First-principles data

We ran DD-r²SCAN on a Sc(Ce) center in ceria (CeO2) (Fm-3m, No. 225) (net magnetization 2 μB (q = +1), 1 μB (q = 0)) (remark: the same atoms are lower as another defect; such values missed their lab check) and found that its effective phonon frequency ħΩ for charge state +1 in the +1/0 configuration coordinate diagram is 30 meV, its structural relaxation energy of the q = 0 state from the atomic positions of the q = +1 state is 1.30 eV, its Huang–Rhys factor in charge state 0, starting from the geometry of charge state +1 is 37 and its effective phonon frequency ħΩ for charge state 0 in the +1/0 configuration coordinate diagram is 32 meV.
When an Y(Zr) center in ordered Hf0.5Zr0.5O2 (Pc, No. 7) (net magnetization 2 μB (q = +1), 1 μB (q = 0)) is calculated with DD-r²SCAN (remark: the same atoms are lower as another defect; such values missed their lab check), the effective phonon frequency ħΩ for charge state +1 in the +1/0 configuration coordinate diagram is 30 meV, the structural relaxation energy of the q = 0 state from the atomic positions of the q = +1 state is 1.29 eV, the Huang–Rhys factor in charge state 0, starting from the geometry of charge state +1 is 34, the effective phonon frequency ħΩ for charge state 0 in the +1/0 configuration coordinate diagram is 33 meV and the PL band width W(0 K) for electron capture by the +1 state is 0.55 eV.
When a V(Ti) center in tetragonal SrTiO3 (N↑ − N↓ equivalent to 0 μB at q = -2 and 1 μB at q = -3, higher-lying local minimum at q = -2) is calculated with r2SCAN (remark: one charge is never the lowest (negative U); one vibration describes it poorly; depends on the cell's size; may include a distortion of the host itself; such values missed their lab check), the effective phonon frequency ħΩ for charge state -2 in the -2/-3 configuration coordinate diagram is 51 meV and the effective phonon frequency ħΩ for charge state -3 in the -2/-3 configuration coordinate diagram is 23 meV.
When the Ge(Si)–C(Si) complex in beta-Si3N4 (P63/m, No. 176) (N↑ − N↓ equivalent to 1 μB at q = +1 and 0 μB at q = 0, higher-lying local minimum at q = 0) is calculated with HSE06 (remark: one vibration describes it poorly; such values missed their lab check), the effective phonon frequency ħΩ for charge state +1 in the +1/0 configuration coordinate diagram is 40 meV, the Huang–Rhys factor in charge state 0, starting from the geometry of charge state +1 is 21, the effective phonon frequency ħΩ for charge state 0 in the +1/0 configuration coordinate diagram is 70 meV and the PL band width W(0 K) for electron capture by the +1 state is 0.44 eV.
We ran HSE06 on the Cd(Ga)–Ca(Ga) complex in α-GaN (net magnetization 0 μB (q = 0), 1 μB (q = -1)) (remark: the spin is unsure; may be a broken-symmetry spin state; such values missed their lab check) and found that its effective phonon frequency ħΩ for charge state 0 in the 0/-1 configuration coordinate diagram is 28 meV, its structural relaxation energy of the q = -1 state from the atomic positions of the q = 0 state is 0.61 eV, its Huang–Rhys factor in charge state -1, starting from the geometry of charge state 0 is 16, its effective phonon frequency ħΩ for charge state -1 in the 0/-1 configuration coordinate diagram is 32 meV and its PL band width W(0 K) for electron capture by the 0 state is 0.40 eV.
When a Sc(Ti) center in anatase TiO2 (I41/amd, No. 141) (net magnetization 0 μB (q = +1), 1 μB (q = 0)) is calculated with DD-r²SCAN (remark: the same atoms are lower as another defect; the spin is unsure; may be a broken-symmetry spin state; such values missed their lab check), the effective phonon frequency ħΩ for charge state +1 in the +1/0 configuration coordinate diagram is 39 meV, the structural relaxation energy of the q = 0 state from the atomic positions of the q = +1 state is 1.48 eV, the Huang–Rhys factor in charge state 0, starting from the geometry of charge state +1 is 31, the effective phonon frequency ħΩ for charge state 0 in the +1/0 configuration coordinate diagram is 43 meV and the PL band width W(0 K) for electron capture by the +1 state is 0.63 eV.
We ran HSE06 on the O(i)–Al(Ga) complex in InGaZnO4 (P2/m, No. 10) (cation-ordered structure, total magnetic moment 0 μB for q = +2 and 1 μB for q = +1) (remark: one vibration describes it poorly; such values missed their lab check) and found that its effective phonon frequency ħΩ for charge state +2 in the +2/+1 configuration coordinate diagram is 42 meV and its effective phonon frequency ħΩ for charge state +1 in the +2/+1 configuration coordinate diagram is 32 meV.
We ran HSE06 on a N(O) center in rutile GeO2 (N↑ − N↓ equivalent to 1 μB at q = +2 and 0 μB at q = +1, higher-lying local minimum at q = +2) (remark: one charge is never the lowest (negative U); such values missed their lab check) and found that its effective phonon frequency ħΩ for charge state +2 in the +2/+1 configuration coordinate diagram is 35 meV, its structural relaxation energy of the q = +1 state from the atomic positions of the q = +2 state is 2.15 eV, its Huang–Rhys factor in charge state +1, starting from the geometry of charge state +2 is 39, its effective phonon frequency ħΩ for charge state +1 in the +2/+1 configuration coordinate diagram is 52 meV and its PL band width W(0 K) for electron capture by the +2 state is 0.66 eV.
When N on O's site in rutile SnO2 (P42/mnm) (net spin 1 μB at charge +4 and 2 μB at charge +3, in a metastable form at charge +4) is calculated with HISS (remark: it has rearranged away from the named sites; the same atoms are lower as another defect; one charge is never the lowest (negative U); an unsure charge correction; one vibration describes it poorly; such values missed their lab check), the effective phonon frequency ħΩ for charge state +4 in the +4/+3 configuration coordinate diagram is 73 meV and the effective phonon frequency ħΩ for charge state +3 in the +4/+3 configuration coordinate diagram is 33 meV.
When interstitial H next to interstitial O in monoclinic HfO2 (P21/c) (net spin 1 μB at charge +2 and 0 μB at charge +1, in a metastable form at charge +1) is calculated with HSE06 (remark: the pair isn't bound at some charges; one vibration describes it poorly; one charge is only metastable; such values missed their lab check), the effective phonon frequency ħΩ for charge state +2 in the +2/+1 configuration coordinate diagram is 24 meV, the Huang–Rhys factor in charge state +1, starting from the geometry of charge state +2 is 50, the effective phonon frequency ħΩ for charge state +1 in the +2/+1 configuration coordinate diagram is 30 meV and the PL band width W(0 K) for electron capture by the +2 state is 0.40 eV.
We ran HISS on Cr on Ga's site in CuAu-I ordered InGaAs2 (P-4m2) (net spin 3 μB at charge 0 and 4 μB at charge -1) (remark: such values missed their lab check) and found that its effective phonon frequency ħΩ for charge state 0 in the 0/-1 configuration coordinate diagram is 13 meV, its structural relaxation energy of the q = -1 state from the atomic positions of the q = 0 state is 0.16 eV, its Huang–Rhys factor in charge state -1, starting from the geometry of charge state 0 is 12, its effective phonon frequency ħΩ for charge state -1 in the 0/-1 configuration coordinate diagram is 13 meV and its PL band width W(0 K) for electron capture by the 0 state is 0.11 eV.